DFT results

Task: estimate the HSE06 + one-dimensional multiphonon theory result for S on O's site in InGaZnO4 (space group P2/m) (with its cations ordered, on the O site with 1 Ga + 3 In neighbours at a mean 2.15 Å, net spin 1 μB at charge +5 and 0 μB at charge +4, in a metastable form at charge +4) (remark: it has rearranged away from the named sites; one charge is never the lowest (negative U); an unsure charge correction; from an extrapolated curve; other routes probably dominate; such values missed their lab check badly, and real capture can be far faster).
Answer: electron trapping cross-section at 300 K, direct multiphonon mechanism, trap charge +5 before capture 8e-16 cm², electron trapping cross-section at 150 K, direct multiphonon mechanism, trap charge +5 before capture 3.2e-16 cm², electron trapping cross-section at 450 K, direct multiphonon mechanism, trap charge +5 before capture 1.6e-15 cm², electron capture coefficient C$_n$ at 300 K by direct multiphonon capture, initial charge state +5 1.9e-08 cm³/s and activation energy of the electron capture cross-section near 300 K, charge state +5 0.05 eV

Task: estimate the HSE06 + one-dimensional multiphonon theory result for Mn incorporated on the Hf sublattice (MnHf) in monoclinic hafnium dioxide (spin-polarized, total moment 4 μB at charge state -1 and 5 μB at charge state -2) (remark: such values missed their lab check badly, and real capture can be far faster).
Answer: electron trapping cross-section at 300 K, direct multiphonon mechanism, trap charge -1 before capture 1.1e-20 cm², electron trapping cross-section at 150 K, direct multiphonon mechanism, trap charge -1 before capture 7.9e-22 cm², electron trapping cross-section at 450 K, direct multiphonon mechanism, trap charge -1 before capture 6.5e-20 cm², electron capture coefficient C$_n$ at 300 K by direct multiphonon capture, initial charge state -1 1e-13 cm³/s and activation energy of the electron capture cross-section near 300 K, charge state -1 0.11 eV

Q: What does HISS + one-dimensional multiphonon theory with HSE06 coupling give for a complex of a vacant Ga site and B incorporated on the Ga sublattice (VGa–BGa) in wurtzite gallium mononitride (space group P6$_3$mc, #186) (spin-polarized, total moment 2 μB at charge state -1 and 1 μB at charge state -2) (remark: from an extrapolated curve; other routes probably dominate; such values missed their lab check badly, and real capture can be far faster)?
A: The hole capture cross-section σ$_p$ at 300 K via direct multiphonon emission, defect charge q = -2 before capture is 3.2e-21 cm².

Q: What does HSE06 + one-dimensional multiphonon theory give for a vacant Ga site (VGa) in beta-gallia (Ga site, CN = 4 (O), d$_{avg}$ = 1.84 Å, M = 2 μB (q = -1), 1 μB (q = -2), metastable at q = -2) (remark: one charge is never the lowest (negative U); the carrier changes its orbital on the way; the host also self-traps holes; from an extrapolated curve; other routes probably dominate; such values missed their lab check badly, and real capture can be far faster)?
A: The hole capture cross-section σ$_p$ at 300 K via direct multiphonon emission, defect charge q = -2 before capture is 1.3e-16 cm², the hole capture cross-section σ$_p$ at 150 K via direct multiphonon emission, defect charge q = -2 before capture is 8e-17 cm², the hole capture cross-section σ$_p$ at 450 K via direct multiphonon emission, defect charge q = -2 before capture is 2.7e-16 cm², the C$_p$ (300 K, direct multiphonon capture, defect charge q = -2 before capture) is 8e-10 cm³/s and the activation energy of the hole capture cross section near 300 K for charge state -2 is 0.04 eV.

Q: What does HSE06 + one-dimensional multiphonon theory give for a vacancy of O in hexagonal La2O3 (space group P-3m1) (on the O site with 6 La neighbours at a mean 2.73 Å, net spin 0 μB at charge +2 and 1 μB at charge +1, in a metastable form at charge +2) (remark: from an extrapolated curve; other routes probably dominate; depends on where the coupling is taken; such values missed their lab check badly, and real capture can be far faster)?
A: The electron trapping cross-section at 300 K, direct multiphonon mechanism, trap charge +2 before capture is 4.9e-18 cm², the electron trapping cross-section at 150 K, direct multiphonon mechanism, trap charge +2 before capture is 4.1e-19 cm², the electron trapping cross-section at 450 K, direct multiphonon mechanism, trap charge +2 before capture is 2.4e-17 cm², the electron capture coefficient C$_n$ at 300 K by direct multiphonon capture, initial charge state +2 is 5.7e-11 cm³/s and the activation energy of the electron capture cross-section near 300 K, charge state +2 is 0.11 eV.

Task: estimate the HSE06 + one-dimensional multiphonon theory result for Te on O's site in monoclinic ZrO2 (space group P21/c) (on the O site with 3 Zr neighbours at a mean 2.09 Å, net spin 0 μB at charge +8 and 1 μB at charge +7) (remark: it has rearranged away from the named sites; one charge is never the lowest (negative U); an unsure charge correction; one vibration describes it poorly; other routes probably dominate; such values missed their lab check badly, and real capture can be far faster).
Answer: electron trapping cross-section at 300 K, direct multiphonon mechanism, trap charge +8 before capture 3.4e-19 cm², electron trapping cross-section at 150 K, direct multiphonon mechanism, trap charge +8 before capture 3.1e-19 cm², electron trapping cross-section at 450 K, direct multiphonon mechanism, trap charge +8 before capture 7.1e-19 cm², electron capture coefficient C$_n$ at 300 K by direct multiphonon capture, initial charge state +8 2.2e-12 cm³/s and activation energy of the electron capture cross-section near 300 K, charge state +8 0.03 eV

Task: estimate the r2SCAN + one-dimensional multiphonon theory with HSE06 coupling result for a native C interstitial (C$_\text{i}$) in 4H-carborundum (space group P6$_3$mc, #186) (spin-polarized, total moment 1 μB at charge state +1 and 2 μB at charge state 0) (remark: the spin is unsure; from an extrapolated curve; other routes probably dominate; such values missed their lab check badly, and real capture can be far faster).
Answer: electron trapping cross-section at 300 K, direct multiphonon mechanism, trap charge +1 before capture 4.5e-18 cm²

Q: What does HSE06 + one-dimensional multiphonon theory give for Bi incorporated on the Si sublattice (BiSi) in beta-trisilicon tetranitride (space group P6$_3$/m, #176) (spin-polarized, total moment 1 μB at charge state -2 and 0 μB at charge state -3) (remark: it has rearranged away from the named sites; one vibration describes it poorly; the repulsion is overstated; depends on where the coupling is taken; such values missed their lab check badly, and real capture can be far faster)?
A: The electron trapping cross-section at 300 K, direct multiphonon mechanism, trap charge -2 before capture is 4.2e-20 cm², the electron trapping cross-section at 150 K, direct multiphonon mechanism, trap charge -2 before capture is 1.2e-21 cm², the electron trapping cross-section at 450 K, direct multiphonon mechanism, trap charge -2 before capture is 2.2e-19 cm², the electron capture coefficient C$_n$ at 300 K by direct multiphonon capture, initial charge state -2 is 5.8e-13 cm³/s and the activation energy of the electron capture cross-section near 300 K, charge state -2 is 0.11 eV.

Task: estimate the HISS + one-dimensional multiphonon theory with HSE06 coupling result for a Se-vacancy complex (VSi–SeSi) in diamond cubic elemental silicon (spin-polarized, total moment 1 μB at charge state +1 and 2 μB at charge state 0) (remark: the spin is unsure; the carrier changes its orbital on the way; from an extrapolated curve; other routes probably dominate; such values missed their lab check badly, and real capture can be far faster).
Answer: electron trapping cross-section at 300 K, direct multiphonon mechanism, trap charge +1 before capture 6.6e-17 cm²

Task: estimate the DD-r2SCAN + one-dimensional multiphonon theory with HSE06 coupling result for interstitial Ir in alpha-Al2O3 (space group R-3c) (net spin 1 μB at charge +2 and 0 μB at charge +1) (remark: other routes probably dominate; depends on where the coupling is taken; such values missed their lab check badly, and real capture can be far faster).
Answer: electron trapping cross-section at 300 K, direct multiphonon mechanism, trap charge +2 before capture 1.2e-22 cm²

Task: estimate the HISS + one-dimensional multiphonon theory with HSE06 coupling result for P incorporated on the Si sublattice (PSi) in hafnon (hafnium(IV) silicate) (spin-polarized, total moment 0 μB at charge state +1 and 1 μB at charge state 0) (remark: one charge is never the lowest (negative U); the carrier changes its orbital on the way; from an extrapolated curve; other routes probably dominate; such values missed their lab check badly, and real capture can be far faster).
Answer: electron trapping cross-section at 300 K, direct multiphonon mechanism, trap charge +1 before capture 5.3e-21 cm²

Q: What does r2SCAN + one-dimensional multiphonon theory with HSE06 coupling give for Fe at a substitutional site (FeC) in C (carbon) (space group Fd$\bar{3}$m, #227) (spin-polarized, total moment 1 μB at charge state +1 and 0 μB at charge state 0) (remark: one charge would lose its carrier to a band; other routes probably dominate; depends on where the coupling is taken; such values missed their lab check badly, and real capture can be far faster)?
A: The hole capture cross-section σ$_p$ at 300 K via direct multiphonon emission, defect charge q = 0 before capture is 1.4e-21 cm².

Task: estimate the r2SCAN + one-dimensional multiphonon theory with HSE06 coupling result for Rh incorporated on the Si sublattice (RhSi) in zinc-blende Si$_{0.5}$Ge$_{0.5}$ (chemically ordered alloy, total spin moment of 0 μ_B in the +1 charge state and 1 μ_B in the 0 charge state) (remark: the same atoms are lower as another defect; the carrier changes its orbital on the way; from an extrapolated curve; other routes probably dominate; such values missed their lab check badly, and real capture can be far faster).
Answer: electron trapping cross-section at 300 K, direct multiphonon mechanism, trap charge +1 before capture 4.4e-18 cm² and hole capture cross-section σ$_p$ at 300 K via direct multiphonon emission, defect charge q = 0 before capture 3.6e-16 cm²

Task: estimate the HISS + one-dimensional multiphonon theory with HSE06 coupling result for a vacant O site (VO) in quartz (silicon(IV) oxide) (space group P3$_2$21, #154) (spin-polarized, total moment 0 μB at charge state 0 and 1 μB at charge state -1) (remark: the same atoms are lower as another defect; such values missed their lab check badly, and real capture can be far faster).
Answer: electron trapping cross-section at 300 K, direct multiphonon mechanism, trap charge 0 before capture 4.8e-21 cm²